First-principles data

formula  space group  functional  Pd quadrupolar coupling constant CQ (absolute value) [MHz]  highest pure quadrupole resonance frequency of palladium [MHz]  zz component of the Cu electric-field-gradient tensor in its principal axis system [×10²¹ V/m²]  ηQ(Cu)  Cu quadrupolar coupling constant CQ (absolute value) [MHz]  highest pure quadrupole resonance frequency of copper [MHz]
LaPdCuSi2  I-4m2  r2SCAN  10.4  3.13  -0.22  0.00  1.15  0.576